First-principles data

GGA-PBEsol predicts that Mg2TeSO8 (space group P-4m2) has a strong-absorption onset (α = 10 μm⁻¹) of 4.295 eV, a reflectance R at λ = 589 nm of 4.167 %, a refractive index at 589 nm of 1.513, an extinction coefficient κ (λ = 589 nm) of 0.000, a refractive index at 193 nm of 1.638 and an extinction coefficient κ (λ = 193 nm) of 0.020. In experiments on Ti2O (P-3m1), a = 2.959 Å (anti-CdI2 type, 298 K). GGA-PBEsol gives anti-CdI2-type Ti2O a length of lattice vector a of 2.954 Å and a unit cell dimension c of 4.722 Å. PBEsol+SOC predicts that a manganese-on-silicon substitution in chalcopyrite ZnSiP2 (on 1 of 10 sublattice sites) has a net spin magnetic moment per cell of 3 μB, a max. atomic spin moment ms of 2.967 μB and a magnitude of the largest atomic orbital magnetic moment of 0.011 μB. r2SCAN+rVV10 predicts that a cobalt-on-carbon substitution in SiC2N4 (space group Pn-3m) (on 1 of 16 sublattice sites) has a theoretical largest gap near EF of 2.779 eV and a theoretical energy gap between occupied and unoccupied states of 0.674 eV. v2-sregTM gives a (110) film of CrRuIrGa (about 10 Å thick) (remark: not the ground state) a work function of 4.70 eV. HSE gives a (100)-oriented La3CoBi surface (space group I4/mcm) (film 3.7 angstroms in thickness) (remark: doubtful) a density of states within about 0.2 eV of the Fermi energy of 0.329 states/eV per atom. r²SCAN gives a (10-10)-oriented Y3CuGa2Al3 surface (space group P-62m) (film 12.0 angstroms in thickness) an E_surf of 1.36 J/m^2. HSE predicts that the (100) surface of KLiZnTe2 (space group I-4m2) (17.3 Å film) has an IP of 4.99 eV. r2SCAN+D4 predicts that a bromine-on-sulfur substitution in KLiS (space group P63/mmc) (on 1 of 8 sublattice sites) has a theoretical largest gap near EF of 2.906 eV and a theoretical energy gap between occupied and unoccupied states of 0.000 eV. HISS gives a neutral vacancy on the yttrium sublattice in Y2CuGeBi (space group P63/mmc) (calculated in a cell of 30 atoms) a density of states within about 0.4 eV of the Fermi energy of 0.275 states/eV per atom. r²SCAN predicts that a neutral gallium antisite on the phosphorus site (next to 1 Ga and 3 In) in InGa2P3 (space group Pmn21) (calculated in a cell of 24 atoms) has a mean outward displacement of first-shell atoms from the defect site of 0.053 Å and a maximum atomic displacement in the host lattice of 0.102 Å. r²SCAN predicts that BiGaO3 (space group Pcca) has a theoretical largest gap near EF of 2.405 eV and a theoretical energy gap between occupied and unoccupied states of 2.405 eV. r2SCAN+D3(BJ) gives a (100)-oriented NaMg2InSe4 surface (space group I-42m) (film 15.6 angstroms in thickness) an E_surf of 0.75 J/m^2. r²SCAN gives Mn substituting for Co in FeCoNi2B2 (space group Cm) (1 in 6) a density of states within about 0.4 eV of the Fermi energy of 0.638 states/eV per atom, a spin polarization around the Fermi energy of -56.57 %, a net spin magnetic moment per cell of 28.09 μB and a max. atomic spin moment ms of 3.016 μB. mBEEF gives Zn8In8PO19 (space group R3m) a max. atomic spin moment ms of 0.295 μB. HSE gives a rhodium-on-tungsten substitution in WAl5 (space group P6322) (on 1 of 8 sublattice sites) a density of states within about 0.4 eV of the Fermi energy of 0.177 states/eV per atom.